We ran r2SCAN on r2SCAN+rVV10 geometries on intact adsorbed acetone on Ru(0001), with a quarter layer of O in hcp hollows (2×2) (coverage 0.99 per nm²) and found that its electron work function (EWF) with adsorbate is 3.82 eV.

We ran r2SCAN on r2SCAN+rVV10 geometries on intact adsorbed B2H6 on Mo(110), with half a layer of O in threefold hollows (2×1) (coverage 0.89 per nm²) (remark: at best metastable, as a reacted form is lower) and found that its electron work function (EWF) with adsorbate is 4.68 eV.